Calculated properties

| Compound | Space group | Case | Method | Result |
|---|---|---|---|---|
| Ti3Pd5 | P4/mmm | +0.8% (110) biaxial strain | HSE | energy relative to the unstrained cell 1.905 meV/atom; mean in-plane stress, positive in tension 2.457 GPa |
| BSi2As | I-42d | -0.5% (100) biaxial strain | r²SCAN | energy relative to the unstrained cell 0.609 meV/atom; mean in-plane stress, positive in tension -1.210 GPa |
| MgCdS2 | P-4m2 | -3.6% biaxial strain in the (001) plane, other dimensions held | TPSS | energy relative to the unstrained cell 25.37 meV/atom; mean in-plane stress, positive in tension -4.939 GPa |
| ScInN2 | P-4m2 | +1.5% uniaxial strain along [001], other dimensions held | r²SCAN | energy relative to the unstrained cell 1.576 meV/atom; uniaxial stress, positive in tension 2.556 GPa |
| Ga2BN2P | Imm2 | uniaxial [001] strain of +2% | GGA-PBEsol | energy relative to the unstrained cell 3.331 meV/atom; uniaxial stress, positive in tension 4.765 GPa |
| Ba2AuO2Cl | R-3m | +2% (11-20) biaxial strain | GGA-PBEsol | energy relative to the unstrained cell 3.874 meV/atom; mean in-plane stress, positive in tension 1.222 GPa |
| ordered BeCdZn0.5Hg0.5S3 | Cm | strained +0.75% in shear between [100] and [010] | MACE-MPA-0 (machine-learned potential) | energy relative to the unstrained cell 0.052 meV/atom; shear stress 0.104 GPa |
| B3 AlAs | - | -0.75% (001) biaxial strain | GGA-PBEsol | energy relative to the unstrained cell 0.908 meV/atom; mean in-plane stress, positive in tension -0.824 GPa |
| TaW3 | Immm | -1% (001) biaxial strain | EAM (force field) | energy relative to the unstrained cell 5.138 meV/atom; mean in-plane stress, positive in tension -5.162 GPa |
| TiTaGaC | P-3m1 | +1.5% (0001) biaxial strain | MACE-MPA-0 (machine-learned potential) | energy relative to the unstrained cell 6.316 meV/atom; mean in-plane stress, positive in tension 4.654 GPa |
| AlN | P42/mnm | +2% (110) biaxial strain | r²SCAN | energy relative to the unstrained cell 11.81 meV/atom; mean in-plane stress, positive in tension 8.761 GPa |
| Ag3AlGa2O6 | C2/m | under uniaxial strain of +2% in the [001] direction, other dimensions fixed | MS1 | energy relative to the unstrained cell 5.409 meV/atom; uniaxial stress, positive in tension 7.369 GPa |
| LaCuSnS3 | P21/m | +2% biaxial strain in the (001) plane, other dimensions held | vdW-DF-cx | energy relative to the unstrained cell 5.221 meV/atom; mean in-plane stress, positive in tension 1.692 GPa |
| α-PbO2-type GeO2 | Pbcn | -1.5% biaxial strain in the (001) plane | rigid-ion Morse (force field) | energy relative to the unstrained cell 6.421 meV/atom; mean in-plane stress, positive in tension -7.608 GPa |
| 3R-WS2 | R3m | +3% shear strain between [1-100] and [11-20] | GFN1-xTB (tight binding) | energy relative to the unstrained cell 3.998 meV/atom; shear stress 2.518 GPa |
| YPd2Al3 | P6/mmm | +3% biaxial strain in the (10-10) plane | PET-OMat-S (machine-learned potential) | energy relative to the unstrained cell 19.70 meV/atom; mean in-plane stress, positive in tension 5.678 GPa |
| Li2CdSiSe4 | I-4 | under uniaxial strain of -2.4% in the [100] direction, other dimensions fixed | r²SCAN | energy relative to the unstrained cell 2.260 meV/atom; uniaxial stress, positive in tension -1.255 GPa |
| Sn7Se5Te2 | R-3m | strained +2.25% in shear between [11-20] and [0001] | SevenNet-0 (machine-learned potential) | energy relative to the unstrained cell 1.279 meV/atom; shear stress 0.748 GPa |
| ordered Ge0.5Si0.5C | P-4m2 | +1.2% (001) biaxial strain | TM | energy relative to the unstrained cell 3.203 meV/atom; mean in-plane stress, positive in tension 4.059 GPa |
| LaRh2Zn3 | P6/mmm | uniaxial [1-100] strain of -1% | PET-MAD-S 1.6 (machine-learned potential) | energy relative to the unstrained cell 0.283 meV/atom; uniaxial stress, positive in tension -0.528 GPa |
| gurimite (Ba3V2O8) | - | under uniaxial strain of +1.5% in the [1-100] direction, other dimensions fixed | GGA-PBEsol | energy relative to the unstrained cell 1.163 meV/atom; uniaxial stress, positive in tension 1.573 GPa |
| ordered In0.4Al0.6P0.8Sb0.2 | R3m | (11-20)-plane biaxial strain: +2%, cell clamped out of plane | LDA | energy relative to the unstrained cell 9.905 meV/atom; mean in-plane stress, positive in tension 3.198 GPa |
| Pb6CdSTe6 | R3m | +1.5% biaxial strain in the (0001) plane | MACE-MPA-0 (machine-learned potential) | energy relative to the unstrained cell 2.690 meV/atom; mean in-plane stress, positive in tension 0.856 GPa |
| zinc-blende MgSe | F-43m | (110)-plane biaxial strain: -2.25%, cell clamped out of plane | SCAN | energy relative to the unstrained cell 10.46 meV/atom; mean in-plane stress, positive in tension -2.843 GPa |